{"formula": "BaLa2WO7", "sg": "P21/c", "case": "at 600 K", "xc": "r²SCAN", "50% thermal conductivity accumulation frequency at 100 nm grain size [cm^-1]": 47, "90% thermal conductivity accumulation frequency at 100 nm grain size [cm^-1]": 169}
{"formula": "AgMgPO4", "sg": "I-4", "case": "at 300 K", "xc": "r²SCAN", "50% thermal conductivity accumulation frequency at 100 nm grain size [cm^-1]": 46, "90% thermal conductivity accumulation frequency at 100 nm grain size [cm^-1]": 268}
{"formula": "CaLu₂O₄", "sg": "Fd-3m", "case": "300 K", "xc": "r²SCAN", "50% thermal conductivity accumulation frequency at 100 nm grain size [cm^-1]": 66, "90% thermal conductivity accumulation frequency at 100 nm grain size [cm^-1]": 164}
{"formula": "CaPd(BO3)2", "sg": "R-3", "case": "at 300 K", "xc": "r²SCAN", "50% thermal conductivity accumulation frequency at 100 nm grain size [cm^-1]": 114, "90% thermal conductivity accumulation frequency at 100 nm grain size [cm^-1]": 235}
{"formula": "MnSO₃", "sg": "R-3", "case": "600 K", "xc": "r2SCAN+U", "50% thermal conductivity accumulation frequency at 100 nm grain size [cm^-1]": 54, "90% thermal conductivity accumulation frequency at 100 nm grain size [cm^-1]": 168}
{"formula": "Y₂GeO₄(CO₃)", "sg": "P-1", "case": "600 K", "xc": "r²SCAN", "50% thermal conductivity accumulation frequency at 100 nm grain size [cm^-1]": 71, "90% thermal conductivity accumulation frequency at 100 nm grain size [cm^-1]": 260}
{"formula": "Ba2ZrSnO6", "sg": "Fm-3m", "case": "at 300 K", "xc": "r²SCAN", "50% thermal conductivity accumulation frequency at 100 nm grain size [cm^-1]": 146, "90% thermal conductivity accumulation frequency at 100 nm grain size [cm^-1]": 310}
{"formula": "CrAsSe3", "sg": "Pnma", "case": "at 300 K", "xc": "r2SCAN+rVV10", "50% thermal conductivity accumulation frequency at 100 nm grain size [cm^-1]": 67, "90% thermal conductivity accumulation frequency at 100 nm grain size [cm^-1]": 127}
{"formula": "Ca₂MnGaO₅", "sg": "Pnma", "case": "300 K", "xc": "r2SCAN+U", "50% thermal conductivity accumulation frequency at 100 nm grain size [cm^-1]": 82, "90% thermal conductivity accumulation frequency at 100 nm grain size [cm^-1]": 343}
{"formula": "cubic Cu₃B₇O₁₃Br boracite", "case": "300 K", "xc": "r²SCAN", "50% thermal conductivity accumulation frequency at 100 nm grain size [cm^-1]": 126, "90% thermal conductivity accumulation frequency at 100 nm grain size [cm^-1]": 702}
{"formula": "B₈O", "sg": "Pm", "case": "600 K", "xc": "r²SCAN", "50% thermal conductivity accumulation frequency at 100 nm grain size [cm^-1]": 217, "90% thermal conductivity accumulation frequency at 100 nm grain size [cm^-1]": 463}
{"formula": "CuAuSe₂S₂", "sg": "P2₁/m", "case": "600 K", "xc": "r²SCAN", "50% thermal conductivity accumulation frequency at 100 nm grain size [cm^-1]": 41, "90% thermal conductivity accumulation frequency at 100 nm grain size [cm^-1]": 80}
{"formula": "TlHoS₂", "sg": "R-3m", "case": "300 K", "xc": "r2SCAN+rVV10", "50% thermal conductivity accumulation frequency at 100 nm grain size [cm^-1]": 82, "90% thermal conductivity accumulation frequency at 100 nm grain size [cm^-1]": 193}
{"formula": "La(CN₂)F", "sg": "Cmcm", "case": "300 K", "xc": "r²SCAN", "50% thermal conductivity accumulation frequency at 100 nm grain size [cm^-1]": 78, "90% thermal conductivity accumulation frequency at 100 nm grain size [cm^-1]": 247}
{"formula": "MgInGaS₄", "sg": "I-4", "case": "600 K", "xc": "r²SCAN", "50% thermal conductivity accumulation frequency at 100 nm grain size [cm^-1]": 51, "90% thermal conductivity accumulation frequency at 100 nm grain size [cm^-1]": 107}
{"formula": "RbH₃P₂O₆", "sg": "P-1", "case": "300 K", "xc": "r²SCAN", "50% thermal conductivity accumulation frequency at 100 nm grain size [cm^-1]": 45, "90% thermal conductivity accumulation frequency at 100 nm grain size [cm^-1]": 409}
{"formula": "Sc2CF2", "sg": "R-3m", "case": "at 300 K", "xc": "r2SCAN+rVV10", "50% thermal conductivity accumulation frequency at 100 nm grain size [cm^-1]": 147, "90% thermal conductivity accumulation frequency at 100 nm grain size [cm^-1]": 270}
{"formula": "MgZrNi₂Sb₂", "sg": "I-42d", "case": "300 K", "xc": "r²SCAN", "50% thermal conductivity accumulation frequency at 100 nm grain size [cm^-1]": 83, "90% thermal conductivity accumulation frequency at 100 nm grain size [cm^-1]": 153}
{"formula": "HfFeRuGe", "sg": "F-43m", "case": "at 600 K", "xc": "r²SCAN", "50% thermal conductivity accumulation frequency at 100 nm grain size [cm^-1]": 101, "90% thermal conductivity accumulation frequency at 100 nm grain size [cm^-1]": 208}
{"formula": "Ag₂GaBO₄", "sg": "I-4", "case": "300 K", "xc": "r²SCAN", "50% thermal conductivity accumulation frequency at 100 nm grain size [cm^-1]": 57, "90% thermal conductivity accumulation frequency at 100 nm grain size [cm^-1]": 196}
{"formula": "VBr₂", "sg": "P-3m1", "case": "600 K", "xc": "r2SCAN+U+rVV10", "50% thermal conductivity accumulation frequency at 100 nm grain size [cm^-1]": 63, "90% thermal conductivity accumulation frequency at 100 nm grain size [cm^-1]": 103}
{"formula": "SrVSeO₆", "sg": "P-31c", "case": "300 K", "xc": "r²SCAN", "50% thermal conductivity accumulation frequency at 100 nm grain size [cm^-1]": 74, "90% thermal conductivity accumulation frequency at 100 nm grain size [cm^-1]": 188}
{"formula": "filled skutterudite CeRu₄P₁₂", "case": "300 K", "xc": "r²SCAN", "50% thermal conductivity accumulation frequency at 100 nm grain size [cm^-1]": 130, "90% thermal conductivity accumulation frequency at 100 nm grain size [cm^-1]": 270}
{"formula": "Ba₃Mg₂Sb₄", "sg": "C2/m", "case": "300 K", "xc": "r2SCAN+rVV10", "50% thermal conductivity accumulation frequency at 100 nm grain size [cm^-1]": 49, "90% thermal conductivity accumulation frequency at 100 nm grain size [cm^-1]": 87}
{"formula": "Ca₂CrNbO₆", "sg": "P2₁/c", "case": "600 K", "xc": "r2SCAN+U", "50% thermal conductivity accumulation frequency at 100 nm grain size [cm^-1]": 96, "90% thermal conductivity accumulation frequency at 100 nm grain size [cm^-1]": 309}
{"formula": "CaZnGeO4", "sg": "Cmcm", "case": "at 300 K", "xc": "r²SCAN", "50% thermal conductivity accumulation frequency at 100 nm grain size [cm^-1]": 86, "90% thermal conductivity accumulation frequency at 100 nm grain size [cm^-1]": 217}
{"formula": "Fe(SeO₄)F", "sg": "P-1", "case": "300 K", "xc": "r2SCAN+U", "50% thermal conductivity accumulation frequency at 100 nm grain size [cm^-1]": 69, "90% thermal conductivity accumulation frequency at 100 nm grain size [cm^-1]": 268}
{"formula": "TiCoBi", "sg": "F-43m", "case": "600 K", "xc": "r²SCAN", "50% thermal conductivity accumulation frequency at 100 nm grain size [cm^-1]": 77, "90% thermal conductivity accumulation frequency at 100 nm grain size [cm^-1]": 205}
{"formula": "Cd₂SnSiAs₄", "sg": "I-4", "case": "600 K", "xc": "r2SCAN+rVV10", "50% thermal conductivity accumulation frequency at 100 nm grain size [cm^-1]": 40, "90% thermal conductivity accumulation frequency at 100 nm grain size [cm^-1]": 102}
{"formula": "CrUSe3", "sg": "Pnma", "case": "at 600 K", "xc": "r²SCAN", "50% thermal conductivity accumulation frequency at 100 nm grain size [cm^-1]": 39, "90% thermal conductivity accumulation frequency at 100 nm grain size [cm^-1]": 128}
{"formula": "In₃SnO₆", "sg": "R-3", "case": "300 K", "xc": "r²SCAN", "50% thermal conductivity accumulation frequency at 100 nm grain size [cm^-1]": 59, "90% thermal conductivity accumulation frequency at 100 nm grain size [cm^-1]": 154}
{"formula": "brownmillerite-type Sr₂MnAlO₅", "case": "300 K", "xc": "r2SCAN+U", "50% thermal conductivity accumulation frequency at 100 nm grain size [cm^-1]": 99, "90% thermal conductivity accumulation frequency at 100 nm grain size [cm^-1]": 466}